Calculated properties

With r2SCAN meta-GGA, we obtain for Ti₂Mn₃Ge (space group #194) (remark: the magnetic order is undecided) a largest atomic moment of 2.62 μB, a magnetisation of 0.14 T and a size of the spin polarisation at Fermi level of 29 %.